bixbyite yttrium oxide, nearest-neighbor F_{O}–N_{O} pair, charge -1, spin 1/2, about C1 symmetry, nucleus: Y with 5 O at 2.23 to 2.36 Å and 1 F at 2.32 Å, with the most spin; r2SCAN on HSE06 geometries (remark: hardly checked against measurements for such a metal; this charge is never the stable one; the orbital term is left out, and may be large; the isotropic part lacks core polarization); isotropic ⁸⁹Y hyperfine coupling a -31.4 MHz; axial ⁸⁹Y hyperfine coupling b (A∥ = a + 2b) -3.50 MHz